First-principles data

monoclinic Ga2Al4P5As (space group Cm, #8), under biaxial strain of +1% in the (001) plane; PET-OMAD-S+D3(BJ) (machine-learned potential); mean atomic volume 20.4 Å^3/atom
monoclinic InAl5P5Sb (space group Cm, #8); DD-r2SCANH; calculated minimum direct band gap 1.621 eV
Na2Ta2Se3S (space group P3m1); DFT-LDA; directionally averaged hole effective mass (harmonic mean) 0.677 mₑ
CeIrAl4Ge2 (space group P4/mmm); PET-OMat-S (machine-learned potential); isotropic shear modulus μ (Hill approximation) 48.14 GPa; Hill-averaged Young's modulus 123.0 GPa; elastic stiffness constant C11 164.1 GPa; elastic stiffness constant C12 49.57 GPa; elastic stiffness constant C13 67.52 GPa; elastic stiffness constant C33 133.0 GPa